Zr2TeSe [Imma]
functional: PET-OMat-S (machine-learned potential)
remark: doubtful: it includes the strain energy of another functional's geometry
mixing energy relative to ZrTe and ZrSe in the P4/nmm structure: 12.04 meV atom⁻¹